Simulation summary

PET-OMat-S+D3(BJ) (machine-learned potential) run on ZrSn2Se6 (P-3m1), neutral Se interstitial, 36-atom cell, from the pure elements finished: E_form = 1.46 eV
r2SCAN+D3(BJ) run on Cd2HgSe3 (#146), neutral point defect Cd_Hg (site 2 of 2), 24-site supercell, all Δμ = 0 relative to the elemental phases finished: E_form = -1.02 eV
MS1 run on ordered Hf0.8Zr0.2Se1.6Te0.4, neutral point defect V_Se (site 8 of 8) in a sheet, 30-site supercell, all Δμ = 0 relative to the elemental phases (remark: doubtful: it includes the strain energy of another functional's geometry) finished: E_form = 3.32 eV
DFT-HSE06 run on Mg3Cd3S2Se4 (#156), neutral point defect Se_S (next to 4 Mg), 36-site supercell, all Δμ = 0 relative to the elemental phases finished: E_form = 0.23 eV
DFT (LDA) run on ordered In0.75Ga0.25Se (#1), neutral point defect In_Ga (site 1 of 2), 32-site supercell, all Δμ = 0 relative to the elemental phases (remark: doubtful: it includes the strain energy of another functional's geometry) finished: E_form = -0.03 eV
DFT (LDA) run on La8Sn5Te (#82), neutral point defect V_La (site 1 of 2), 28-site supercell, all Δμ = 0 relative to the elemental phases (remark: doubtful: it includes the strain energy of another functional's geometry) finished: E_form = 2.58 eV
DFT-HSE06 run on Mo3ReS5Se3 (#8), neutral point defect V_S (site 1 of 5), 24-site supercell, all Δμ = 0 relative to the elemental phases (remark: doubtful: it includes the strain energy of another functional's geometry) finished: E_form = 3.14 eV
PET-MAD-S 1.6 (machine-learned potential) run on ordered Hf0.125Ti0.875N (#65), neutral point defect N_i, 32-site supercell, all Δμ = 0 relative to the elemental phases finished: E_form = 3.72 eV
DFT-r2SCAN run on Ca9In4N (#2), neutral point defect V_Ca (13-fold site), 28-site supercell, all Δμ = 0 relative to the elemental phases finished: E_form = 1.71 eV
DFT-r2SCAN run on Na2LiTaS4 (#111), neutral point defect V_Li, 32-site supercell, all Δμ = 0 relative to the elemental phases finished: E_form = 4.10 eV
DFT-r2SCAN run on Ag5BiTe6 (C2/m), neutral Te-on-Ag antisite (site 1 of 3), 36-atom cell, from the pure elements finished: E_form = 0.18 eV
r2SCAN+rVV10 run on manganese carbonate (#13), neutral point defect V_Mn, 40-site supercell, all Δμ = 0 relative to the elemental phases (remark: not the ground state) finished: E_form = 4.28 eV